Computed values

According to r2SCAN+U, GdTi2O5 (space group Pbam) has an electron effective mass of 3.00 electron masses.
At the r²SCAN level, Sc2ReB6 (space group Pbam) shows a shear modulus of 208 GPa, a Young's modulus of 481 GPa, a Poisson ratio of 0.16, a density of 6.49 g/cm³, a hydrostatic bulk modulus of 233 GPa and a universal anisotropy index of 0.05.